DFT results

Rh2Ca2As (C2/c) was studied in r2SCAN meta-GGA, where its nearest neighbours (Rh–As) equals 2.45 Å and its nearest neighbours (Ca–Rh) equals 2.98 Å. WNbTa3 (C2/m) was studied in r2SCAN meta-GGA, where its nearest neighbours (W–W) equals 2.74 Å and its nearest neighbours (Ta–Nb) equals 2.79 Å. Pt2USi2 (P4/nmm) was studied in r2SCAN meta-GGA, where its nearest neighbours (Pt–Si) equals 2.39 Å and its nearest neighbours (U–Si) equals 3.19 Å. Within r2SCAN meta-GGA, Ba2Ca3Zn2 (Cmmm) is found to have a nearest neighbours (Ca–Zn) of 3.16 Å, a nearest neighbours (Ba–Zn) of 3.50 Å and a nearest neighbours (Ca–Ca) of 3.89 Å. Within r2SCAN meta-GGA, YbLi2GeO2S2 (C2) is found to have a nearest neighbours (Ge–O) of 1.77 Å, a nearest neighbours (Li–O) of 1.95 Å, a nearest neighbours (Ge–S) of 2.22 Å and a nearest neighbours (Yb–O) of 2.32 Å. Cu4MgP2 (P42/mnm) was studied in r2SCAN meta-GGA, where its nearest neighbours (Cu–P) equals 2.28 Å and its nearest neighbours (Mg–P) equals 2.76 Å. Within r2SCAN meta-GGA, Mo3FePtN (P213) is found to have a nearest neighbours (Mo–N) of 2.11 Å and a nearest neighbours (Fe–Pt) of 2.52 Å. Within r2SCAN meta-GGA, BaMg2Hf2O7 (I4/mmm) is found to have a nearest neighbours (Hf–O) of 2.06 Å, a nearest neighbours (Mg–O) of 2.09 Å and a nearest neighbours (Ba–O) of 2.94 Å.